Relaxed structures from a DFT study of CF3C(O)CHC(CF2)OH adsorbed on Al/Cu-terminated η2-CuAl(001) (axes b < c < a)

They can include metastable forms and reference structures, such as a clean host or a free molecule. Learned potentials proposed many of the starting structures, and made any amorphous part.

A slab (Al72C5Cu66F5H2O2), relaxed in rev-vdW-DF2 with the first 96 atoms held:
152
Lattice="12.7364 0 0 -3.9308 11.6078 0 0 0 30" pbc="T T F"
Al 2.988 1.012 6
Al 9.356 1.012 6
Cu 0.957 2.48 6.026
Cu 7.325 2.48 6.026
Al 1.677 4.881 6
Al 8.045 4.881 6
Cu -0.354 6.35 6.026
Cu 6.015 6.35 6.026
Al 0.367 8.75 6
Al 6.735 8.75 6
Cu -1.664 10.219 6.026
Cu 4.704 10.219 6.026
Al 0.236 0.08 6.053
Al 6.604 0.08 6.053
Al -1.074 3.949 6.053
Al 5.294 3.949 6.053
Al -2.385 7.819 6.053
Al 3.984 7.819 6.053
Cu 3.058 3.192 7.314
Cu 9.426 3.192 7.314
Cu 1.748 7.061 7.314
Cu 8.116 7.061 7.314
Cu 0.438 10.931 7.314
Cu 6.806 10.931 7.314
Cu 5.284 1.789 7.399
Cu 11.652 1.789 7.399
Cu 3.973 5.659 7.399
Cu 10.341 5.659 7.399
Cu 2.663 9.528 7.399
Cu 9.031 9.528 7.399
Al 0.909 2.464 8.638
Al 7.277 2.464 8.638
Al -0.401 6.334 8.638
Al 5.967 6.334 8.638
Al -1.711 10.203 8.638
Al 4.657 10.203 8.638
Al 3.487 1.181 8.86
Al 9.855 1.181 8.86
Al 2.177 5.05 8.86
Al 8.545 5.05 8.86
Al 0.866 8.919 8.86
Al 7.235 8.919 8.86
Al 4.754 3.767 9.083
Al 11.123 3.767 9.083
Al 3.444 7.636 9.083
Al 9.812 7.636 9.083
Al 2.134 11.505 9.083
Al 8.502 11.505 9.083
Cu 1.69 0.572 10.321
Cu 8.059 0.572 10.321
Cu 0.38 4.442 10.321
Cu 6.748 4.442 10.321
Cu -0.93 8.311 10.321
Cu 5.438 8.311 10.321
Cu 2.605 3.039 10.406
Cu 8.974 3.039 10.406
Cu 1.295 6.908 10.406
Cu 7.663 6.908 10.406
Cu -0.015 10.777 10.406
Cu 6.353 10.777 10.406
Al 3.986 1.35 11.72
Al 10.354 1.35 11.72
Al 0.37 2.282 11.668
Al 6.738 2.282 11.668
Cu 4.707 3.75 11.694
Cu 11.075 3.75 11.694
Al 2.676 5.219 11.72
Al 9.044 5.219 11.72
Al -0.941 6.151 11.668
Al 5.427 6.151 11.668
Cu 3.397 7.62 11.694
Cu 9.765 7.62 11.694
Al 1.366 9.088 11.72
Al 7.734 9.088 11.72
Al -2.251 10.02 11.668
Al 4.117 10.02 11.668
Cu 2.086 11.489 11.694
Cu 8.455 11.489 11.694
Cu 1.75 0.593 12.982
Cu 8.119 0.593 12.982
Cu 0.44 4.462 12.982
Cu 6.808 4.462 12.982
Cu -0.87 8.331 12.982
Cu 5.498 8.331 12.982
Cu 2.666 3.059 13.067
Cu 9.034 3.059 13.067
Cu 1.355 6.928 13.067
Cu 7.723 6.928 13.067
Cu 0.045 10.798 13.067
Cu 6.413 10.798 13.067
Al 4.659 3.734 14.305
Al 11.028 3.734 14.305
Al 3.349 7.604 14.305
Al 9.717 7.604 14.305
Al 2.039 11.473 14.305
Al 8.407 11.473 14.305
Al 0.852 2.462 14.547
Al 5.885 6.281 14.548
Al -1.761 10.181 14.537
Al 7.28 2.46 14.635
Al -0.458 6.309 14.552
Al 4.635 10.195 14.572
Al 3.436 1.163 14.746
Al 9.837 1.173 14.712
Al 0.835 8.898 14.684
Al 7.209 8.888 14.72
Al 2.134 5.041 14.81
Al 8.467 5.061 14.782
Cu 2.803 9.587 15.984
Cu 7.62 0.383 16.111
Cu 5.436 1.823 16.062
Cu 11.818 1.856 16.067
Cu 10.492 5.666 16.08
Cu -1.418 8.131 16.147
Cu 5.001 8.174 16.08
Cu 9.208 9.576 16.058
Cu 1.214 0.431 16.158
Cu 6.278 4.234 16.211
Cu -0.068 4.319 16.198
Cu 4.108 5.818 16.182
Cu 0.686 8.896 17.119
Al 7.718 11.224 17.134
Cu 9.693 1.067 17.183
Cu 3.321 1.166 17.239
Al 10.281 3.438 17.155
Al 4.025 3.552 17.184
Al 9.063 7.328 17.155
Cu 7.129 8.827 17.184
Al 1.363 2.669 17.303
Cu 8.357 4.914 17.302
Al 0.108 6.546 17.294
Al 6.384 6.462 17.3
Al -1.255 10.378 17.269
Al 1.43 11.284 17.284
Cu 2.068 5.121 17.362
Al 5.06 10.246 17.504
Al 7.524 2.429 17.662
Al 2.878 7.726 17.675
O 1.996 11.088 19.11
O 3.143 8.816 19.177
H 2.237 10.061 19.188
C 4.361 9.558 19.378
C 7.068 0.131 19.631
C 7.028 1.629 19.565
F 5.401 7.458 19.863
C 4.215 10.961 19.86
F 5.791 2.087 20.026
C 5.265 8.756 20.289
H 5.106 11.428 20.284
F 6.517 9.288 20.361
F 7.99 2.11 20.453
F 4.8 8.676 21.561

A slab (Al72C5Cu66F5H2O2), relaxed in rev-vdW-DF2 with the first 96 atoms held:
152
Lattice="12.7364 0 0 -3.9308 11.6078 0 0 0 30" pbc="T T F"
Al 2.988 1.012 6
Al 9.356 1.012 6
Cu 0.957 2.48 6.026
Cu 7.325 2.48 6.026
Al 1.677 4.881 6
Al 8.045 4.881 6
Cu -0.354 6.35 6.026
Cu 6.015 6.35 6.026
Al 0.367 8.75 6
Al 6.735 8.75 6
Cu -1.664 10.219 6.026
Cu 4.704 10.219 6.026
Al 0.236 0.08 6.053
Al 6.604 0.08 6.053
Al -1.074 3.949 6.053
Al 5.294 3.949 6.053
Al -2.385 7.819 6.053
Al 3.984 7.819 6.053
Cu 3.058 3.192 7.314
Cu 9.426 3.192 7.314
Cu 1.748 7.061 7.314
Cu 8.116 7.061 7.314
Cu 0.438 10.931 7.314
Cu 6.806 10.931 7.314
Cu 5.284 1.789 7.399
Cu 11.652 1.789 7.399
Cu 3.973 5.659 7.399
Cu 10.341 5.659 7.399
Cu 2.663 9.528 7.399
Cu 9.031 9.528 7.399
Al 0.909 2.464 8.638
Al 7.277 2.464 8.638
Al -0.401 6.334 8.638
Al 5.967 6.334 8.638
Al -1.711 10.203 8.638
Al 4.657 10.203 8.638
Al 3.487 1.181 8.86
Al 9.855 1.181 8.86
Al 2.177 5.05 8.86
Al 8.545 5.05 8.86
Al 0.866 8.919 8.86
Al 7.235 8.919 8.86
Al 4.754 3.767 9.083
Al 11.123 3.767 9.083
Al 3.444 7.636 9.083
Al 9.812 7.636 9.083
Al 2.134 11.505 9.083
Al 8.502 11.505 9.083
Cu 1.69 0.572 10.321
Cu 8.059 0.572 10.321
Cu 0.38 4.442 10.321
Cu 6.748 4.442 10.321
Cu -0.93 8.311 10.321
Cu 5.438 8.311 10.321
Cu 2.605 3.039 10.406
Cu 8.974 3.039 10.406
Cu 1.295 6.908 10.406
Cu 7.663 6.908 10.406
Cu -0.015 10.777 10.406
Cu 6.353 10.777 10.406
Al 3.986 1.35 11.72
Al 10.354 1.35 11.72
Al 0.37 2.282 11.668
Al 6.738 2.282 11.668
Cu 4.707 3.75 11.694
Cu 11.075 3.75 11.694
Al 2.676 5.219 11.72
Al 9.044 5.219 11.72
Al -0.941 6.151 11.668
Al 5.427 6.151 11.668
Cu 3.397 7.62 11.694
Cu 9.765 7.62 11.694
Al 1.366 9.088 11.72
Al 7.734 9.088 11.72
Al -2.251 10.02 11.668
Al 4.117 10.02 11.668
Cu 2.086 11.489 11.694
Cu 8.455 11.489 11.694
Cu 1.75 0.593 12.982
Cu 8.119 0.593 12.982
Cu 0.44 4.462 12.982
Cu 6.808 4.462 12.982
Cu -0.87 8.331 12.982
Cu 5.498 8.331 12.982
Cu 2.666 3.059 13.067
Cu 9.034 3.059 13.067
Cu 1.355 6.928 13.067
Cu 7.723 6.928 13.067
Cu 0.045 10.798 13.067
Cu 6.413 10.798 13.067
Al 4.659 3.734 14.305
Al 11.028 3.734 14.305
Al 3.349 7.604 14.305
Al 9.717 7.604 14.305
Al 2.039 11.473 14.305
Al 8.407 11.473 14.305
Al 0.854 2.441 14.546
Al -1.765 10.183 14.53
Al 4.585 10.22 14.523
Al 7.195 2.44 14.576
Al -0.457 6.31 14.552
Al 6.002 6.287 14.629
Al 0.825 8.899 14.691
Al 7.243 8.932 14.666
Al 3.446 1.166 14.791
Al 9.793 1.184 14.767
Al 2.124 5.034 14.758
Al 8.492 4.982 14.798
Cu 5.058 8.18 15.922
Cu 4.121 5.746 16.043
Cu 2.786 9.605 15.973
Cu 11.813 1.841 16.079
Cu 10.48 5.704 16.083
Cu 9.223 9.584 16.058
Cu 1.253 0.415 16.18
Cu 7.599 0.375 16.203
Cu 5.473 1.762 16.172
Cu -0.081 4.282 16.178
Cu -1.404 8.131 16.153
Cu 6.243 4.325 16.263
Al 10.316 3.507 17.145
Cu 0.736 8.83 17.14
Cu 7.121 8.835 17.118
Al 4.031 3.521 17.172
Al 9.022 7.366 17.176
Al 7.742 11.225 17.155
Cu 3.397 1.095 17.321
Cu 9.699 1.097 17.271
Al 1.394 2.623 17.298
Al 7.683 2.598 17.343
Cu 2.062 5.046 17.263
Cu 8.303 5.048 17.327
Al 0.099 6.493 17.283
Al 5.106 10.241 17.321
Al -1.181 10.348 17.258
Al 2.891 7.522 17.358
Al 1.583 11.16 17.65
Al 6.071 6.603 17.71
O 4.462 9.583 18.955
C 3.817 8.238 19.104
H 3.715 10.243 19.208
O 2.226 10.718 19.337
C 4.907 7.189 19.415
F 4.201 6.079 19.917
C 2.671 8.436 20.02
C 1.928 9.574 20.052
F -0.342 10.208 20.382
F 5.717 7.612 20.467
H 2.371 7.6 20.651
C 0.785 9.748 21.016
F 0.447 8.594 21.633
F 1.072 10.663 21.975

A slab (Al72C5Cu66F5H2O2), relaxed in rev-vdW-DF2 with the first 96 atoms held:
152
Lattice="12.7364 0 0 -3.9308 11.6078 0 0 0 30" pbc="T T F"
Al 2.988 1.012 6
Al 9.356 1.012 6
Cu 0.957 2.48 6.026
Cu 7.325 2.48 6.026
Al 1.677 4.881 6
Al 8.045 4.881 6
Cu -0.354 6.35 6.026
Cu 6.015 6.35 6.026
Al 0.367 8.75 6
Al 6.735 8.75 6
Cu -1.664 10.219 6.026
Cu 4.704 10.219 6.026
Al 0.236 0.08 6.053
Al 6.604 0.08 6.053
Al -1.074 3.949 6.053
Al 5.294 3.949 6.053
Al -2.385 7.819 6.053
Al 3.984 7.819 6.053
Cu 3.058 3.192 7.314
Cu 9.426 3.192 7.314
Cu 1.748 7.061 7.314
Cu 8.116 7.061 7.314
Cu 0.438 10.931 7.314
Cu 6.806 10.931 7.314
Cu 5.284 1.789 7.399
Cu 11.652 1.789 7.399
Cu 3.973 5.659 7.399
Cu 10.341 5.659 7.399
Cu 2.663 9.528 7.399
Cu 9.031 9.528 7.399
Al 0.909 2.464 8.638
Al 7.277 2.464 8.638
Al -0.401 6.334 8.638
Al 5.967 6.334 8.638
Al -1.711 10.203 8.638
Al 4.657 10.203 8.638
Al 3.487 1.181 8.86
Al 9.855 1.181 8.86
Al 2.177 5.05 8.86
Al 8.545 5.05 8.86
Al 0.866 8.919 8.86
Al 7.235 8.919 8.86
Al 4.754 3.767 9.083
Al 11.123 3.767 9.083
Al 3.444 7.636 9.083
Al 9.812 7.636 9.083
Al 2.134 11.505 9.083
Al 8.502 11.505 9.083
Cu 1.69 0.572 10.321
Cu 8.059 0.572 10.321
Cu 0.38 4.442 10.321
Cu 6.748 4.442 10.321
Cu -0.93 8.311 10.321
Cu 5.438 8.311 10.321
Cu 2.605 3.039 10.406
Cu 8.974 3.039 10.406
Cu 1.295 6.908 10.406
Cu 7.663 6.908 10.406
Cu -0.015 10.777 10.406
Cu 6.353 10.777 10.406
Al 3.986 1.35 11.72
Al 10.354 1.35 11.72
Al 0.37 2.282 11.668
Al 6.738 2.282 11.668
Cu 4.707 3.75 11.694
Cu 11.075 3.75 11.694
Al 2.676 5.219 11.72
Al 9.044 5.219 11.72
Al -0.941 6.151 11.668
Al 5.427 6.151 11.668
Cu 3.397 7.62 11.694
Cu 9.765 7.62 11.694
Al 1.366 9.088 11.72
Al 7.734 9.088 11.72
Al -2.251 10.02 11.668
Al 4.117 10.02 11.668
Cu 2.086 11.489 11.694
Cu 8.455 11.489 11.694
Cu 1.75 0.593 12.982
Cu 8.119 0.593 12.982
Cu 0.44 4.462 12.982
Cu 6.808 4.462 12.982
Cu -0.87 8.331 12.982
Cu 5.498 8.331 12.982
Cu 2.666 3.059 13.067
Cu 9.034 3.059 13.067
Cu 1.355 6.928 13.067
Cu 7.723 6.928 13.067
Cu 0.045 10.798 13.067
Cu 6.413 10.798 13.067
Al 4.659 3.734 14.305
Al 11.028 3.734 14.305
Al 3.349 7.604 14.305
Al 9.717 7.604 14.305
Al 2.039 11.473 14.305
Al 8.407 11.473 14.305
Al 0.858 2.435 14.54
Al 7.221 2.447 14.545
Al 5.909 6.312 14.537
Al -1.775 10.179 14.541
Al -0.453 6.326 14.558
Al 4.603 10.184 14.551
Al 2.153 5.026 14.73
Al 8.498 5.033 14.745
Al 7.189 8.901 14.748
Al 3.428 1.158 14.777
Al 9.803 1.166 14.76
Al 0.811 8.922 14.759
Cu 5.439 1.84 16.077
Cu 11.806 1.863 16.061
Cu -0.057 4.305 16.079
Cu 4.142 5.716 16.073
Cu 10.487 5.719 16.058
Cu -1.376 8.129 16.145
Cu 2.818 9.574 16.077
Cu 9.201 9.554 16.08
Cu 1.227 0.42 16.169
Cu 7.596 0.427 16.175
Cu 6.301 4.285 16.164
Cu 4.972 8.151 16.173
Al 3.996 3.51 17.156
Cu 2.028 4.996 17.224
Cu 8.447 5.025 17.245
Al 2.66 7.361 17.171
Cu 7.09 8.89 17.237
Al 1.363 11.233 17.15
Al 7.781 11.263 17.165
Cu 3.319 1.129 17.295
Cu 9.733 1.144 17.263
Al 1.295 2.623 17.336
Al 7.815 2.661 17.272
Al 6.496 6.505 17.258
Cu 0.699 8.831 17.271
Al -1.298 10.322 17.31
Al 5.094 10.361 17.312
Al 10.565 3.572 17.45
Al -0.043 6.389 17.449
Al 9.193 7.465 17.487
O -0.955 6.21 19.191
H -1.587 7.046 19.209
O 9.762 7.683 19.261
C 11.316 3.823 19.412
F -0.039 3.531 19.55
C -1.736 5.202 19.777
C 9.272 6.852 20.224
F 10.662 2.95 20.261
C 9.818 5.596 20.414
F 7.12 7.864 20.362
H 9.33 4.881 21.074
C 8.196 7.428 21.09
F 8.636 8.515 21.782
F 7.735 6.526 21.986

A slab (Al72C5Cu66F5H2O2), relaxed in rev-vdW-DF2 with the first 96 atoms held:
152
Lattice="12.7364 0 0 -3.9308 11.6078 0 0 0 30" pbc="T T F"
Al 2.988 1.012 6
Al 9.356 1.012 6
Cu 0.957 2.48 6.026
Cu 7.325 2.48 6.026
Al 1.677 4.881 6
Al 8.045 4.881 6
Cu -0.354 6.35 6.026
Cu 6.015 6.35 6.026
Al 0.367 8.75 6
Al 6.735 8.75 6
Cu -1.664 10.219 6.026
Cu 4.704 10.219 6.026
Al 0.236 0.08 6.053
Al 6.604 0.08 6.053
Al -1.074 3.949 6.053
Al 5.294 3.949 6.053
Al -2.385 7.819 6.053
Al 3.984 7.819 6.053
Cu 3.058 3.192 7.314
Cu 9.426 3.192 7.314
Cu 1.748 7.061 7.314
Cu 8.116 7.061 7.314
Cu 0.438 10.931 7.314
Cu 6.806 10.931 7.314
Cu 5.284 1.789 7.399
Cu 11.652 1.789 7.399
Cu 3.973 5.659 7.399
Cu 10.341 5.659 7.399
Cu 2.663 9.528 7.399
Cu 9.031 9.528 7.399
Al 0.909 2.464 8.638
Al 7.277 2.464 8.638
Al -0.401 6.334 8.638
Al 5.967 6.334 8.638
Al -1.711 10.203 8.638
Al 4.657 10.203 8.638
Al 3.487 1.181 8.86
Al 9.855 1.181 8.86
Al 2.177 5.05 8.86
Al 8.545 5.05 8.86
Al 0.866 8.919 8.86
Al 7.235 8.919 8.86
Al 4.754 3.767 9.083
Al 11.123 3.767 9.083
Al 3.444 7.636 9.083
Al 9.812 7.636 9.083
Al 2.134 11.505 9.083
Al 8.502 11.505 9.083
Cu 1.69 0.572 10.321
Cu 8.059 0.572 10.321
Cu 0.38 4.442 10.321
Cu 6.748 4.442 10.321
Cu -0.93 8.311 10.321
Cu 5.438 8.311 10.321
Cu 2.605 3.039 10.406
Cu 8.974 3.039 10.406
Cu 1.295 6.908 10.406
Cu 7.663 6.908 10.406
Cu -0.015 10.777 10.406
Cu 6.353 10.777 10.406
Al 3.986 1.35 11.72
Al 10.354 1.35 11.72
Al 0.37 2.282 11.668
Al 6.738 2.282 11.668
Cu 4.707 3.75 11.694
Cu 11.075 3.75 11.694
Al 2.676 5.219 11.72
Al 9.044 5.219 11.72
Al -0.941 6.151 11.668
Al 5.427 6.151 11.668
Cu 3.397 7.62 11.694
Cu 9.765 7.62 11.694
Al 1.366 9.088 11.72
Al 7.734 9.088 11.72
Al -2.251 10.02 11.668
Al 4.117 10.02 11.668
Cu 2.086 11.489 11.694
Cu 8.455 11.489 11.694
Cu 1.75 0.593 12.982
Cu 8.119 0.593 12.982
Cu 0.44 4.462 12.982
Cu 6.808 4.462 12.982
Cu -0.87 8.331 12.982
Cu 5.498 8.331 12.982
Cu 2.666 3.059 13.067
Cu 9.034 3.059 13.067
Cu 1.355 6.928 13.067
Cu 7.723 6.928 13.067
Cu 0.045 10.798 13.067
Cu 6.413 10.798 13.067
Al 4.659 3.734 14.305
Al 11.028 3.734 14.305
Al 3.349 7.604 14.305
Al 9.717 7.604 14.305
Al 2.039 11.473 14.305
Al 8.407 11.473 14.305
Al 0.862 2.429 14.546
Al 7.212 2.454 14.531
Al -0.48 6.287 14.52
Al 5.909 6.308 14.529
Al 4.596 10.17 14.528
Al -1.778 10.207 14.556
Al 3.444 1.181 14.74
Al 7.194 8.906 14.743
Al 9.81 1.165 14.757
Al 2.108 5.033 14.777
Al 8.508 5.038 14.758
Al 0.825 8.894 14.817
Cu 7.633 0.431 16.079
Cu 5.46 1.804 16.066
Cu 11.817 1.838 16.072
Cu 6.289 4.275 16.148
Cu 4.141 5.694 16.063
Cu 10.492 5.773 16.142
Cu -1.351 8.184 16.06
Cu 4.98 8.151 16.137
Cu 9.206 9.515 16.095
Cu 2.823 9.636 16.069
Cu 1.234 0.38 16.193
Cu -0.077 4.277 16.157
Al 4.016 3.483 17.144
Al 10.367 3.517 17.147
Al 2.738 7.396 17.137
Al 7.764 11.23 17.146
Cu 3.37 1.093 17.223
Al 0.05 6.515 17.246
Cu 7.067 8.875 17.226
Cu 9.712 1.125 17.275
Al 1.369 2.594 17.302
Al 7.69 2.583 17.313
Cu 2.029 5.011 17.29
Cu 8.387 4.981 17.251
Al 6.439 6.488 17.264
Cu 0.814 8.933 17.35
Al 5.061 10.352 17.304
Al -1.22 10.348 17.395
Al 9.108 7.381 17.533
Al 1.566 11.34 17.588
H -2.619 9.148 19.114
O -1.702 9.621 19.11
F 2.196 11.593 19.137
C 0.415 8.587 19.225
O 9.324 7.825 19.298
C -0.831 8.697 19.759
F 1.286 7.841 19.99
C 9.998 7.375 20.389
F 8.946 5.259 20.506
C -1.49 7.805 20.687
C 9.229 6.388 21.225
H -0.945 7.397 21.536
F 8.037 6.893 21.629
F 9.915 6.005 22.323
